Calculated properties

HCN_ads → CN_ads + H_ads on aluminum-terminated NiAl(100) by rev-vdW-DF2 => carbon-hydrogen distance in the activated complex (bond being broken) 1.81 Å, magnitude of the TS imaginary frequency with the slab atoms held fixed 563 cm^-1, total net Bader charge of the adsorbed species in the TS geometry -2.14 e, ZPE difference between transition state and initial state -0.16 eV
MeOH adsorbed on bare monoclinic ZrO2(001), intact molecule, surface coverage 0.93 nm^-2 by r2SCAN+rVV10 (remark: the surface is metastable, as it has a lower form; at best metastable, as a reacted form is lower in r2SCAN+rVV10) => electronic adsorption energy ΔE_ads, exothermic negative -1.70 eV
amorphous indium gallium oxide with an atomic In:Ga ratio of 1:5, Ga atom (bonded to 4 O; 3.87 Å from the defect) at interstitial H (charge -1; as H on metal; nearest metals Ga at 1.6 Å, Ga at 1.9 Å, Ga at 2.6 Å, Ga at 2.9 Å and Ga at 3.0 Å) by HSE06 on r2SCAN geometries (remark: such values missed their lab check; a learned potential made the glass; usually not the lowest form at this charge) => ⁷¹Ga quadrupole coupling constant (C_Q) -11.3 MHz
MgZnSe₂ in P4̄m2, Se-site N, ordered phase of the alloy by DD-RSH-CAM (remark: a lower state may be missing; a further charge may be stable; this method missed its lab check) => highest stable defect charge state 3 e, minimum stable charge q_min -1 e
hexagonal La2O3 in P-3m1, interstitial H next to interstitial O, charge +1, at a 6-fold site of O, C1 symmetry, atom: the defect's O, with 1 O and 4 La as neighbours by r²SCAN => Einstein frequency along the stiffest axis (all other atoms fixed) 663 cm^-1, middle principal Einstein frequency of the atom with the rest of the lattice held fixed 377 cm^-1, lowest vibrational wavenumber from the single-atom partial Hessian (all other atoms frozen) 285 cm^-1
Ti in P6₃/mmc by r²SCAN => Fermi-level density of states D(E_F) of the bulk crystal 0.801 states/(eV atom)
α-cristobalite SiO₂(101) slab bearing 4.9 single silanols (≡Si-OH) per square nanometer of surface, band of the O-H stretch of weakly hydrogen-bonded OH bonded to Si (the lower in wavenumber of 2 such; 2 modes per cell) at the reacting site before the step O-H* + Mo(NMe2)4 → O-Mo(NMe2)3* + HNMe2, simulation cell of 1.6 nm² by GGA-PBEsol (remark: such values missed their lab check in r2SCAN+rVV10) => intensity-weighted centroid of the harmonic frequencies 3492 cm^-1
amorphous Ga-Zn oxide (Ga:Zn = 1:5), Zn atom (bonded to 5 O at 1.85 to 2.32 Å), defect-free, quenched sample 3 by HSE06 on r2SCAN geometries (remark: such values missed their lab check; a learned potential made the glass) => C_Q (e²qQ/h) of ⁶⁷Zn -34.1 MHz
Si(100)-(2×1), with one F on each dimer atom, C atom (in C9H17N2Zr; bonded to H, 2 C and Zr; one of 5 alike) of reacted ZrCp(NMe2)3 (split into C9H17FN2Zr (with F from the slab, on F) and C2H6N (on Si)), coverage 0.85 per nm² by PBEsol ΔSCF on r2SCAN+rVV10 geometries (remark: not checked against measurements; other products may be lower) => core-level shift of C 1s relative to C bonded to H, 2 C and Zr in gaseous ZrCp(NMe2)3 0.32 eV
a parallel bilayer of H-WTe2 on ZrS2 sliding from AbC AbA to AbC BcB stacking, sites lettered from the bottom, anions in capitals, strained to a common lattice by DFT-LDA (remark: not checked against measurements) => lattice const. 3.534 Å
OH/H-terminated Si₀.₅Ge₀.₅(100) (OH on Si and H on Ge of each dimer, alternating sides along the row), surface Si atom (bonded to O, Si and Ge, and to F of the adsorbate; 1.5 Å below the adsorbate-free surface's top heavy atom) beside reacted XeF2 (split into Xe (with no bond to the surface), F (on Ge) and F (on Si)), surface coverage 0.82 nm⁻² by r2SCAN on r2SCAN+rVV10 geometries (remark: one random arrangement of the alloy; other products may be lower) => net Bader charge of the silicon atom in the ground state 1.66 e, final-state partial charge on Si from Bader analysis, including the charge of the core hole 1.12 e
amorphous indium zinc oxide with an atomic In:Zn ratio of 5:1, O atom (neighbours In at 2.05 Å (which has 5 O), In at 2.08 Å (5 O), In at 2.09 Å (5 O)), melt-quench model no. 4, without defects, 1 eV smearing, energy calibration from the experimental ZnO peak position by r2SCAN with a full core hole (remark: not checked against measurements; a learned potential made the glass) => absolute height of the 1st of 2 peaks in the oxygen K-edge absorption spectrum 0.91 Mb, O K-edge XAS intensity at the top of peak 2 of 2 (as a cross section) 0.91 Mb
Ge(110) with a full H monolayer, one per outermost Ge, plus 1.5 adsorbed O per nm², cell area 1.36 nm² by HSE06//r2SCAN+rVV10 (remark: r2SCAN+rVV10 missed its lab check on level shifts) => E_HOMO of the slab's top half (vs. vacuum level) -4.87 eV, lowest unoccupied state in the upper half of the slab, referenced to the vacuum level -3.45 eV
HfZrO4 in Pc, Al on Hf's site next to Al on Zr's site, polar orthorhombic phase, Hf and Zr in alternate (001) planes, charge -1, spin 1/2, about C1 symmetry, nucleus: Zr with 7 O at 2.01 to 2.40 Å, 2.4 Å from the atom with the most spin by r2SCAN on HSE06 geometries (remark: this charge is never the stable one; the isotropic part is numerically unsure by about 3 MHz; the isotropic part lacks core polarization; in a test radical the isotropic part was over 25% off the all-electron value) => isotropic hyperfine parameter a for zirconium-91 4.97 MHz
otherwise H-terminated Ge(110), reaction I* + H* → HI(g) (recombinative desorption) at two bonded surface atoms (Ge-I and Sn-H), surface supercell of 1.36 nm² by HSE06-D3(BJ)//r2SCAN+rVV10 (remark: not checked against measurements) => energy of reaction to the separated products 2.08 eV, reaction energy with products still adsorbed 1.55 eV, desorption energy of the gas-phase product 0.53 eV
reaction SiF₃-Si(OH)₃ + F⁻ (Si-Si cleavage, aqueous, Si cluster model), 3 extra explicit H2O, [etchant] = 1 M, associative pathway by LC-ωPBE-D3(BJ)/SMD//B3LYP-D4 (remark: this method missed its lab check) => Gibbs free energy of TS4 relative to the separated reactants (Si-O formation, H transfer) at 25 °C 83.1 kJ mol⁻¹, free energy of the fourth intermediate referenced to the isolated reactants, bond broken with a new group on the centre, T = 25 °C 45.6 kJ mol⁻¹, Gibbs free energy of the fifth transition state (2 H transfers) relative to the separated reactants at 25 °C 48.5 kJ mol⁻¹, Gibbs free energy of the product complex relative to the separated reactants at 25 °C -143.4 kJ mol⁻¹
tantalum at the coherent heterophase boundary joining the (111) plane of rhodium to the (0001) plane of ruthenium, one solute atom per 0.75 nm², with Ru strained -0.6% and -0.6% to fit a 1:1 surface-cell match at 0° rotation by r²SCAN (remark: this method missed its lab check; an idealized interface, with no sites tried inside the Ru; the host has moments that may be an artifact; the conductor would break within itself first) => solute-induced change in the work of separation per solute atom in the Rice-Wang model, solute on the Rh side after fracture (negative = embrittling) -0.57 eV, ΔW_sep (solute on the Rh fracture surface) -0.12 J/m^2
unsupported orthorhombic SnO₂(110) film (α-PbO₂ type, Pbcn, 4 cation layers), Miller indices referred to a 4.7 × 5.7 × 5.2 Å cell, 2 HF adsorbed per 39 Å² surface cell on each side by PBEsol on r2SCAN+rVV10 geometries (remark: not checked against measurements; sensitive to the arrangement of H) => magnitude of the vacuum-level step across the film 0.00 eV
GaP in F4̄3m, Li interstitial at the Ga-core Lomer dislocation, Burgers vector 1/2⟨110⟩, line along ⟨110⟩, glide plane (001), core structure: 5/7 ring, one defect per 15.4 Å of line by HSE06 on r2SCAN geometries (remark: the same calculation in r2SCAN missed its lab check in Si; includes the potential of a charged line, which depends on the cell; the crystal between the cell's cores is strongly sheared) => defect–dislocation interaction energy, attraction counted as positive, Fermi energy 0.5 eV above the valence band edge 0.81 eV, defect–dislocation interaction energy, attraction counted as positive, Fermi energy 1.59 eV above the valence band edge 0.81 eV
a shorted capacitor of tetragonal (P4mm) PbZr0.5Ti0.5O3 (001) between Co-ended CoAl(001) electrodes, 16 cation planes thick, ending in (Zr,Ti)O2 below and PbO above, ordered alloy, CsCl-type CoAl strained to fit the film, abrupt single-domain model, polarized away from the top interface, planes counted from the interface that the polarization points away from by r2SCAN+rVV10 (remark: not checked against measurements) => mean cation Bader charge q_Bader in cation plane 13 1.40 e, mean cation Bader charge q_Bader in cation plane 14 2.47 e, mean cation Bader charge q_Bader in cation plane 15 1.40 e, mean cation Bader charge q_Bader in cation plane 16 2.11 e
(0001) face of wurtzite-structure ZnO after hydroxylation, carrying 5.6 OH bridges per nm², C atom (in C7H19N2Sn; bonded to H, 2 C and Sn) of the adsorbed product of the step O-H* + Sn(iPr)(NMe2)3 → O-Sn(iPr)(NMe2)2* + HNMe2, surface coverage 0.92 nm⁻² by r2SCAN on r2SCAN+rVV10 geometries (remark: the slab has an unscreened polarization field; the product may have lower forms) => net Bader charge of the carbon atom in the ground state -0.27 e, final-state partial charge on C from Bader analysis, including the charge of the core hole -1.12 e, number of electrons gained by the adsorbate on core-hole formation from Bader analysis, which overestimates the charge transfer 0.24
HfF₄(100) plus one HfF₄ unit, reaction HfI2* + F* + SiI4(g) → HfI3* + SiFI3(g) at the added Hf atom (originally bonded to 6 F), cell area 1.52 nm² by rev-vdW-DF2//r2SCAN+rVV10 (remark: not checked against measurements) => reaction energy of the ligand uptake step -0.02 eV
an adatom of Au on free-standing monolayer BiOCl by r2SCAN+rVV10 (remark: a shallow level, mostly set by the cell's size; depends on the cell's size; the same atoms are lower as another defect; one charge is never the lowest in HSE06 (negative U); such values missed their lab check) => trap level E_t − E_v (+/0) 3.06 eV, trap depth E_c − E_t (+/0) 0.14 eV, (+1/0) charge transition level relative to the vacuum level -4.65 eV
SiH₃Cl(ads) → SiH₂Cl(ads) + H(ads) on Si-terminated tetragonal MoSi₂(112), (CH₃)₃CN-precovered at 2.4 nm⁻², A = 1.65 nm² by harmonic transition-state theory on RPBE//rev-vdW-DF2 (remark: the reactant is unbound in this method, so this means little) => log10 k_fwd (s⁻¹) at 200 °C -0.3, log10 k_fwd (s⁻¹) at 300 °C 1.6, log10 k_fwd (s⁻¹) at 400 °C 3.0
baddeleyite-type HfO₂, defect pair of Hf-site Mg and Hf-site Nb, ground-state configuration in each charge state by DD-r2SCAN (remark: not checked against measurements) => relaxation volume of the defect with charge -1, electron chemical potential at the VBM -2.9 Å^3, relaxation volume in charge state -1 with the Fermi level at the conduction band minimum -4.2 Å^3, change in formation energy per unit tensile biaxial strain in the (001) plane for charge state -1 with the Fermi level at the valence band maximum 55 meV/%, ∂E_form/∂ε for [100] uniaxial loading with free lateral relaxation, tensile strain positive, charge -1, Fermi energy at the VBM -24 meV/%
adsorbate-free W (110) facet, O atom (in C11H10Co2O5; bonded to C, and to W of the surface; one of 2 alike) of the adsorbed product of the step CCTBA → CO* + C11H10Co2O5* (CCTBA dissociates at its Co-C bond), surface coverage 0.88 nm⁻² by r2SCAN on r2SCAN+rVV10 geometries (remark: the product may have lower forms) => net Bader charge of the oxygen atom in the ground state -1.14 e, final-state partial charge on O from Bader analysis, including the charge of the core hole -0.76 e, number of electrons gained by the adsorbate on core-hole formation from Bader analysis, which overestimates the charge transfer 0.90, initial-state O 1s CLS range over like atoms (max − min) 0.11 eV
InAlP₂:C (P-4m2, [C] = 3.4×10²⁰ cm⁻³, 3.12% of In sites), ordered alloy host, neutral dopants in a periodic supercell, lattice fixed at undoped r2SCAN values, C_s site, without spin-orbit coupling by LAK on r2SCAN geometries (remark: not checked against measurements; another form is close in energy, and other methods may prefer it) => total magnetic moment per dopant 1 μB, magnetic moment of the carbon atom 0.37 μB, magnetic moment on the neighbours of C 0.03 μB
an O vacancy with added N near the interface of amorphous ZrO2 on amorphous SiO2, 1.2 Å into the amorphous ZrO2 from interface 1 by HISS (remark: one site in one model; a metastable level in HSE06; the defect moves or rebonds away from this site; includes a wider rearrangement of the stack; the same calculation in HSE06 missed its lab check) => E_t − E_v (+2/+1), a-ZrO₂ 3.00 eV, E_t − E_v (+1/0), a-ZrO₂ 2.62 eV
amorphous Ga2O3, Ga atom (neighbours O at 1.80, 1.83, 1.83 and 1.86 Å; nearest metal Ga at 3.00 Å), defect-free, quenched sample 8 by LAK ΔSCF on r2SCAN geometries (remark: not checked against measurements; a learned potential made the glass) => gallium 2p core-level binding energy minus its mean value in the film without defects 0.09 eV
InAlP₂ in P4̄m2, Al-site Nb by HSE => zero-phonon transition energy for electron capture by the q = +1 defect 1.48 eV, Franck–Condon shift for electron capture at charge +1 0.16 eV, mean phonon energy of the q → q − 1 electron-capture transition with q = +1 39 meV, Huang–Rhys factor S (lower bound, electron capture, q = +1) 4.0, classical energy barrier to non-radiative electron capture by the defect in charge state +1 2.81 eV, peak emission energy E_em for electron capture at charge +1 (if radiative) 1.32 eV
pristine InP(110), Cl atom (in ClH2Si; bonded to Si) of reacted SiH2Cl2 (split into ClH2Si (on P) and Cl (on In)), surface coverage 0.68 nm⁻² by r2SCAN+rVV10 (remark: other products may be lower) => bonded Cl–Si distance 2.09 Å, height above the topmost non-hydrogen atom of the adsorbate-free surface 1.5 Å
inward diffusion of P at the Si-terminated CoSi2(111) surface, 2.0 P atoms/nm², from its most stable site on the surface to that up to 2.58 Å deep by BEEF-vdW on rescaled rev-vdW-DF2 geometries (remark: not checked against measurements; the thin clean slab is slightly more stable with its upper planes slid; the saddle leads to a state with a displaced host atom) => overall barrier height excluding zero-point energy 3.14 eV